We ran r2SCAN with semicore states on an O atom (bonded to 2 In and 2 Zn at 1.99 to 2.40 Å) in amorphous InGaZnO4 of low density (4.75 g/cm³) (defect-free, quenched sample 5) (remark: such values missed their lab check; a learned potential made the glass) and found that its ¹⁷O quadrupole coupling constant (C_Q) is 2.81 MHz.